Calculated properties

- Cu4SSeTe2 (#156): MACE-MPA-0 (machine-learned potential) volume 22.5 Å³/atom
- HfZr2Ti2N5 (#160), (0001) in-plane biaxial strain of -0.75%: GGA-PBEsol volume 10.6 Å³/atom
- Li4Co3OF8 (Cm), +1% biaxial strain in the (100) plane: r²SCAN volume 9.5 Å³/atom
- HfCoNi2Si4 (Pm), +0.8% uniaxial strain along [100]: SevenNet-l3i5 (machine-learned potential) volume 13.8 Å³/atom